[r²SCAN] IrZrBa (space group P4/nmm, tetragonal): CIE 1976 lightness = 69, a* coordinate in CIELAB color space = -6, b* = -3, C*ab = 7
[r²SCAN] AuCu2Pt5Y2 (space group P4/mbm, tetragonal): CIE 1976 lightness = 80, a* coordinate in CIELAB color space = 1, b* = 0.00, C*ab = 1
[r²SCAN] Ba2Au15Sn2 (space group R-3m): CIE 1976 lightness = 80, a* coordinate in CIELAB color space = 6, b* = 7, C*ab = 9
[r²SCAN] CuHf4C3 (space group P63/mmc, hexagonal): CIE 1976 lightness = 74, a* coordinate in CIELAB color space = -1, b* = 2, C*ab = 2
[r²SCAN] Zr3GaP (space group Cmcm): CIE 1976 lightness = 74, a* coordinate in CIELAB color space = 2, b* = 4, C*ab = 4
[r²SCAN] Cu4Pd15Mg (space group P4/mmm, tetragonal): CIE 1976 lightness = 85, a* coordinate in CIELAB color space = 1, b* = 3, C*ab = 3
[r²SCAN] Pt3Rh8 (space group C2/m, monoclinic): CIE 1976 lightness = 92, a* coordinate in CIELAB color space = 0.00, b* = 3, C*ab = 3
[r²SCAN] InTaRh2 (space group Pmmm, orthorhombic): CIE 1976 lightness = 75, a* coordinate in CIELAB color space = -2, b* = 3, C*ab = 3
[r²SCAN] GaIn7Ba2 (space group P-4m2, tetragonal): CIE 1976 lightness = 82, a* coordinate in CIELAB color space = 1, b* = -4, C*ab = 4
[r²SCAN] WCrCoIr (space group Pmmm): CIE 1976 lightness = 84, a* coordinate in CIELAB color space = -1, b* = 1, C*ab = 1
[r²SCAN] RhRuYbGe2 (space group I-4m2, tetragonal): CIE 1976 lightness = 74, a* coordinate in CIELAB color space = 2, b* = 3, C*ab = 3
[r²SCAN] Nb2VIn (space group P4/mmm): CIE 1976 lightness = 80, a* coordinate in CIELAB color space = 0.00, b* = -2, C*ab = 2
[r²SCAN] InPt2Ba (space group P63/mmc, hexagonal): CIE 1976 lightness = 77, a* coordinate in CIELAB color space = -2, b* = 13, C*ab = 13
[r²SCAN] TiIn3Sc3S8 (space group R-3m, rhombohedral): CIE 1976 lightness = 62, a* coordinate in CIELAB color space = 5, b* = -4, C*ab = 6
[r²SCAN] In3Ir2La2 (space group C2/m, monoclinic): CIE 1976 lightness = 75, a* coordinate in CIELAB color space = -2, b* = -1, C*ab = 2
[r²SCAN] Sc2WRu5Si2 (space group P4/mbm): CIE 1976 lightness = 79, a* coordinate in CIELAB color space = 1, b* = 0.00, C*ab = 2
[r²SCAN] Au4YSi2 (space group Cmmm, orthorhombic): CIE 1976 lightness = 78, a* coordinate in CIELAB color space = 0.00, b* = 3, C*ab = 3
[r²SCAN] Ca4Pd2Pt (space group R-3m): CIE 1976 lightness = 81, a* coordinate in CIELAB color space = -2, b* = 5, C*ab = 6
[r²SCAN+rVV10] SnLa5Sb4 (space group I4/m, tetragonal): CIE 1976 lightness = 64, a* coordinate in CIELAB color space = 1, b* = -3, C*ab = 3
[r²SCAN] Au3Cu3Pd2 (space group Immm, orthorhombic): CIE 1976 lightness = 83, a* coordinate in CIELAB color space = 0.00, b* = 7, C*ab = 7
[r²SCAN] Zr3MgN (space group Cmcm, orthorhombic): CIE 1976 lightness = 77, a* coordinate in CIELAB color space = 3, b* = 5, C*ab = 6
[r²SCAN] Zn6Ir11B6 (space group Pmmm, orthorhombic): CIE 1976 lightness = 75, a* coordinate in CIELAB color space = 0.00, b* = 6, C*ab = 6
[r²SCAN] Al3Ga4InSr2 (space group P-4m2, tetragonal): CIE 1976 lightness = 81, a* coordinate in CIELAB color space = 2, b* = -4, C*ab = 4
[r²SCAN] AlGa2Rh4Y (space group R-3m, rhombohedral): CIE 1976 lightness = 77, a* coordinate in CIELAB color space = -3, b* = 6, C*ab = 7
[r²SCAN] Zn4Cu3MgLa2 (space group P-4m2, tetragonal): CIE 1976 lightness = 82, a* coordinate in CIELAB color space = -1, b* = 3, C*ab = 3
[r²SCAN] CuPd2Ca2 (space group Immm, orthorhombic): CIE 1976 lightness = 74, a* coordinate in CIELAB color space = 3, b* = 1, C*ab = 3
[r²SCAN] CaAg2Si2 (space group P4/nmm): CIE 1976 lightness = 77, a* coordinate in CIELAB color space = 10, b* = 17, C*ab = 20
[r²SCAN] NiMn3 (space group Fm-3m, cubic): CIE 1976 lightness = 73, a* coordinate in CIELAB color space = -2, b* = -4, C*ab = 4
[r²SCAN] ZnPdTi (space group I4mm, tetragonal): CIE 1976 lightness = 75, a* coordinate in CIELAB color space = 4, b* = 6, C*ab = 7
[r²SCAN] Sr3Si5 (space group Fdd2, orthorhombic): CIE 1976 lightness = 70, a* coordinate in CIELAB color space = -2, b* = 2, C*ab = 3
[r²SCAN] Y3S4 (space group C2/m): CIE 1976 lightness = 36, a* coordinate in CIELAB color space = 1, b* = -13, C*ab = 13
[r²SCAN] CuCoScSi2 (space group I-4m2, tetragonal): CIE 1976 lightness = 73, a* coordinate in CIELAB color space = 6, b* = 2, C*ab = 7